DFT results

crystal; symmetry; case; method; volume [Å^3/atom]
In5Ga3As5Sb3; R3m; +1.2% biaxial strain in the (0001) plane; r²SCAN; 29